(100) Ga4 Mn1 surface in Im-3m, 4 Ga termination above Mn
functional: r2SCAN
vacuum work function: 4.25 eV

Hf1 O4 Zr1 in Pc, Y(Zr)-Mg(Hf), ordered mixed crystal
functional: r2SCAN
pair binding energy ((Mg(Hf)–Y(Zr)) (q = -3) from Mg(Hf) (q = -2) + Y(Zr) (q = -1), isolated defects minus complex): -0.24 eV